{"formula": "pseudomorphic Au on Al(110)", "xc": "rev-vdW-DF2", "remark": "the same calculation in r2SCAN+rVV10 missed its lab check on wetting", "film growth energy per atom for ML 1 with unstrained bulk metal as the reference (negative sign = wetting) [eV]": -0.70, "ΔE_f (ML 2) per atom vs. unstrained bulk metal [eV]": 0.18, "ΔE_f (ML 3) per atom vs. unstrained bulk metal [eV]": 0.02, "Δγ for the first monolayer, bulk-metal reference [J m⁻²]": -0.97, "E_b(1 ML) = (E_slab + N E_atom − E_ML/slab)/N [eV]": 4.07, "subsurface burial energy of the first monolayer, per atom (negative if burial is favored) [eV]": 0.15}
{"formula": "pseudomorphic Ta/Re(0001)", "xc": "RPBE", "remark": "the same calculation in r2SCAN+rVV10 missed its lab check on wetting", "film growth energy per atom for ML 1 with unstrained bulk metal as the reference (negative sign = wetting) [eV]": 0.20, "ΔE_f (ML 2) per atom vs. unstrained bulk metal [eV]": 0.24, "ΔE_f (ML 3) per atom vs. unstrained bulk metal [eV]": 0.29, "Δγ for the first monolayer, bulk-metal reference [J m⁻²]": 0.48, "E_b(1 ML) = (E_slab + N E_atom − E_ML/slab)/N [eV]": 7.27, "subsurface burial energy of the first monolayer, per atom (negative if burial is favored) [eV]": 0.17}
{"formula": "pseudomorphic V on monolayer h-BN", "xc": "r²SCAN+rVV10", "remark": "this method missed its lab check on wetting", "film growth energy per atom for ML 1 with unstrained bulk metal as the reference (negative sign = wetting) [eV]": 1.50, "ΔE_f (ML 2) per atom vs. unstrained bulk metal [eV]": 0.43, "ΔE_f (ML 3) per atom vs. unstrained bulk metal [eV]": 0.25, "Δγ for the first monolayer, bulk-metal reference [J m⁻²]": 4.43, "E_b(1 ML) = (E_slab + N E_atom − E_ML/slab)/N [eV]": 3.42}
{"formula": "pseudomorphic Ir/Ti(0001)", "xc": "rev-vdW-DF2", "remark": "the same calculation in r2SCAN+rVV10 missed its lab check on wetting; the slab's magnetism may be an artefact", "film growth energy per atom for ML 1 with unstrained bulk metal as the reference (negative sign = wetting) [eV]": -0.90, "ΔE_f (ML 2) per atom vs. unstrained bulk metal [eV]": 0.96, "ΔE_f (ML 3) per atom vs. unstrained bulk metal [eV]": 0.25, "Δγ for the first monolayer, bulk-metal reference [J m⁻²]": -1.96, "E_b(1 ML) = (E_slab + N E_atom − E_ML/slab)/N [eV]": 8.61, "subsurface burial energy of the first monolayer, per atom (negative if burial is favored) [eV]": 0.01}
{"formula": "pseudomorphic Pt/Mg(0001)", "xc": "RPBE", "remark": "the same calculation in r2SCAN+rVV10 missed its lab check on wetting", "film growth energy per atom for ML 1 with unstrained bulk metal as the reference (negative sign = wetting) [eV]": -0.18, "ΔE_f (ML 2) per atom vs. unstrained bulk metal [eV]": 0.89, "ΔE_f (ML 3) per atom vs. unstrained bulk metal [eV]": 0.12, "Δγ for the first monolayer, bulk-metal reference [J m⁻²]": -0.32, "E_b(1 ML) = (E_slab + N E_atom − E_ML/slab)/N [eV]": 5.01, "subsurface burial energy of the first monolayer, per atom (negative if burial is favored) [eV]": -0.87}
{"formula": "pseudomorphic V on Hf(0001)", "xc": "GGA-PBEsol", "remark": "the same calculation in r2SCAN+rVV10 missed its lab check on wetting", "film growth energy per atom for ML 1 with unstrained bulk metal as the reference (negative sign = wetting) [eV]": 0.95, "ΔE_f (ML 2) per atom vs. unstrained bulk metal [eV]": 0.30, "ΔE_f (ML 3) per atom vs. unstrained bulk metal [eV]": 0.55, "Δγ for the first monolayer, bulk-metal reference [J m⁻²]": 1.76, "subsurface burial energy of the first monolayer, per atom (negative if burial is favored) [eV]": -0.22}
{"formula": "pseudomorphic Rh/Hf(0001)", "xc": "RPBE", "remark": "the same calculation in r2SCAN+rVV10 missed its lab check on wetting; the slab's magnetism may be an artefact", "film growth energy per atom for ML 1 with unstrained bulk metal as the reference (negative sign = wetting) [eV]": -1.00, "ΔE_f (ML 2) per atom vs. unstrained bulk metal [eV]": 1.33, "ΔE_f (ML 3) per atom vs. unstrained bulk metal [eV]": 0.37, "Δγ for the first monolayer, bulk-metal reference [J m⁻²]": -1.76, "E_b(1 ML) = (E_slab + N E_atom − E_ML/slab)/N [eV]": 5.98, "subsurface burial energy of the first monolayer, per atom (negative if burial is favored) [eV]": 0.03}
{"formula": "pseudomorphic Ir/V(100)", "xc": "GGA-PBEsol", "remark": "the same calculation in r2SCAN+rVV10 missed its lab check on wetting", "film growth energy per atom for ML 1 with unstrained bulk metal as the reference (negative sign = wetting) [eV]": -1.02, "ΔE_f (ML 2) per atom vs. unstrained bulk metal [eV]": 1.22, "ΔE_f (ML 3) per atom vs. unstrained bulk metal [eV]": 0.07, "Δγ for the first monolayer, bulk-metal reference [J m⁻²]": -1.88, "E_b(1 ML) = (E_slab + N E_atom − E_ML/slab)/N [eV]": 9.40, "subsurface burial energy of the first monolayer, per atom (negative if burial is favored) [eV]": 0.16}
{"formula": "pseudomorphic Re on monolayer WS2", "xc": "rev-vdW-DF2", "remark": "the same calculation in r2SCAN+rVV10 missed its lab check on wetting", "film growth energy per atom for ML 1 with unstrained bulk metal as the reference (negative sign = wetting) [eV]": 3.84, "ΔE_f (ML 2) per atom vs. unstrained bulk metal [eV]": -0.50, "ΔE_f (ML 3) per atom vs. unstrained bulk metal [eV]": 0.92, "Δγ for the first monolayer, bulk-metal reference [J m⁻²]": 7.06, "E_b(1 ML) = (E_slab + N E_atom − E_ML/slab)/N [eV]": 4.24}
{"formula": "pseudomorphic Ru/Cu(100)", "xc": "rev-vdW-DF2", "remark": "the same calculation in r2SCAN+rVV10 missed its lab check on wetting", "film growth energy per atom for ML 1 with unstrained bulk metal as the reference (negative sign = wetting) [eV]": 1.03, "ΔE_f (ML 2) per atom vs. unstrained bulk metal [eV]": 0.36, "ΔE_f (ML 3) per atom vs. unstrained bulk metal [eV]": 0.29, "Δγ for the first monolayer, bulk-metal reference [J m⁻²]": 2.54, "E_b(1 ML) = (E_slab + N E_atom − E_ML/slab)/N [eV]": 6.13, "subsurface burial energy of the first monolayer, per atom (negative if burial is favored) [eV]": -0.26}
{"formula": "pseudomorphic Rh on O-terminated TiN(111) (1 ML O at the next N positions)", "xc": "GGA-PBEsol", "remark": "the same calculation in r2SCAN+rVV10 missed its lab check on wetting; an idealized termination", "film growth energy per atom for ML 1 with unstrained bulk metal as the reference (negative sign = wetting) [eV]": 2.32, "ΔE_f (ML 2) per atom vs. unstrained bulk metal [eV]": 0.17, "ΔE_f (ML 3) per atom vs. unstrained bulk metal [eV]": 0.34, "Δγ for the first monolayer, bulk-metal reference [J m⁻²]": 4.82, "E_b(1 ML) = (E_slab + N E_atom − E_ML/slab)/N [eV]": 4.35}
{"formula": "pseudomorphic Cu/Nb(110)", "xc": "rev-vdW-DF2", "remark": "the same calculation in r2SCAN+rVV10 missed its lab check on wetting", "film growth energy per atom for ML 1 with unstrained bulk metal as the reference (negative sign = wetting) [eV]": -0.13, "ΔE_f (ML 2) per atom vs. unstrained bulk metal [eV]": 0.17, "ΔE_f (ML 3) per atom vs. unstrained bulk metal [eV]": 0.31, "Δγ for the first monolayer, bulk-metal reference [J m⁻²]": -0.27, "E_b(1 ML) = (E_slab + N E_atom − E_ML/slab)/N [eV]": 3.73, "subsurface burial energy of the first monolayer, per atom (negative if burial is favored) [eV]": 0.80}
{"formula": "pseudomorphic Rh/Cu(111)", "xc": "r²SCAN+rVV10", "remark": "this method missed its lab check on wetting", "film growth energy per atom for ML 1 with unstrained bulk metal as the reference (negative sign = wetting) [eV]": 0.38, "ΔE_f (ML 2) per atom vs. unstrained bulk metal [eV]": 0.34, "ΔE_f (ML 3) per atom vs. unstrained bulk metal [eV]": 0.29, "Δγ for the first monolayer, bulk-metal reference [J m⁻²]": 1.12, "E_b(1 ML) = (E_slab + N E_atom − E_ML/slab)/N [eV]": 5.40, "subsurface burial energy of the first monolayer, per atom (negative if burial is favored) [eV]": -0.02}
{"formula": "pseudomorphic Nb/Rh(110)", "xc": "RPBE", "remark": "the same calculation in r2SCAN+rVV10 missed its lab check on wetting", "film growth energy per atom for ML 1 with unstrained bulk metal as the reference (negative sign = wetting) [eV]": -0.51, "ΔE_f (ML 2) per atom vs. unstrained bulk metal [eV]": 0.26, "ΔE_f (ML 3) per atom vs. unstrained bulk metal [eV]": 0.20, "Δγ for the first monolayer, bulk-metal reference [J m⁻²]": -0.77, "E_b(1 ML) = (E_slab + N E_atom − E_ML/slab)/N [eV]": 6.89, "subsurface burial energy of the first monolayer, per atom (negative if burial is favored) [eV]": -0.81}
{"formula": "pseudomorphic Ru/Nb(100)", "xc": "RPBE", "remark": "the same calculation in r2SCAN+rVV10 missed its lab check on wetting", "film growth energy per atom for ML 1 with unstrained bulk metal as the reference (negative sign = wetting) [eV]": -0.61, "ΔE_f (ML 2) per atom vs. unstrained bulk metal [eV]": 0.85, "ΔE_f (ML 3) per atom vs. unstrained bulk metal [eV]": 0.59, "Δγ for the first monolayer, bulk-metal reference [J m⁻²]": -0.88, "E_b(1 ML) = (E_slab + N E_atom − E_ML/slab)/N [eV]": 6.59, "subsurface burial energy of the first monolayer, per atom (negative if burial is favored) [eV]": 0.37}
{"formula": "pseudomorphic Zn/Nb(100)", "xc": "RPBE", "remark": "the same calculation in r2SCAN+rVV10 missed its lab check on wetting", "film growth energy per atom for ML 1 with unstrained bulk metal as the reference (negative sign = wetting) [eV]": -0.75, "ΔE_f (ML 2) per atom vs. unstrained bulk metal [eV]": -0.03, "ΔE_f (ML 3) per atom vs. unstrained bulk metal [eV]": -0.03, "Δγ for the first monolayer, bulk-metal reference [J m⁻²]": -1.09, "E_b(1 ML) = (E_slab + N E_atom − E_ML/slab)/N [eV]": 1.49, "subsurface burial energy of the first monolayer, per atom (negative if burial is favored) [eV]": 1.27}
{"formula": "pseudomorphic Nb/Fe(100)", "xc": "rev-vdW-DF2", "remark": "the same calculation in r2SCAN+rVV10 missed its lab check on wetting", "film growth energy per atom for ML 1 with unstrained bulk metal as the reference (negative sign = wetting) [eV]": -0.11, "ΔE_f (ML 2) per atom vs. unstrained bulk metal [eV]": 0.14, "ΔE_f (ML 3) per atom vs. unstrained bulk metal [eV]": 0.18, "Δγ for the first monolayer, bulk-metal reference [J m⁻²]": -0.22, "subsurface burial energy of the first monolayer, per atom (negative if burial is favored) [eV]": 0.27}